First-principles data

| Compound | System | Theory | Length of the shortest bond between central La and ligand C [Å] | Longest La(center)–C(ligand) distance [Å] | Distance between La and S [Å] | ∠(Cp_cent–La–Cp_cent) [deg] | min ∠(Cp–La–S) [deg] | Greatest angle between the La–Cp and La–S vectors [deg] |
|---|---|---|---|---|---|---|---|---|
| gaseous LaCp2(SH) | name: bis(cyclopentadienyl)(sulfanyl)lanthanum | ωB97X-D3(BJ) | 2.754 | 2.798 | 2.727 | 133 | 108 | 114 |